Calculated properties

Within transition-state theory on optB88-vdW//r2SCAN+rVV10 (no better than guessing on published processes), the initial uptake of (benzene)(1,3-cyclohexadiene)ruthenium after the inhibitor (dimethylamino)trimethylsilane (100 Pa; a layer with a one-molecule gap in each cell wherever it stays, which leaves SiOCH with none) on clean Ru(0001) vs. SiOCH modelled as methylated a-SiO$_2$ with 2.8 Si-CH$_3$/nm² and 1.4 OH/nm² (at 10 Pa precursor) (remark: r2SCAN+rVV10 missed its lab check on sticking probabilities; first steps on ideal surfaces, not a film's selectivity; one patch of a glass that a learned potential made; the limits are for a further step that takes 1 s or no time; the slab may have a lower form; this approach missed its lab check on selectivity; uptake on Ru(0001) may be too high; uptake on SiOCH may be too low) is found to have a minimum log10 ratio of the uptake rate on Ru(0001) to that on SiOCH at 150 °C of 7.2, a minimum log10 ratio of the uptake rate on Ru(0001) to that on SiOCH at 250 °C of 7.1, a minimum log10 ratio of the uptake rate on Ru(0001) to that on SiOCH at 350 °C of 6.9, an upper limit of the log10 uptake-rate ratio Ru(0001)/SiOCH at 150 °C of 10.0, an upper limit of the log10 uptake-rate ratio Ru(0001)/SiOCH at 250 °C of 11.8 and an upper limit of the log10 uptake-rate ratio Ru(0001)/SiOCH at 350 °C of 13.1.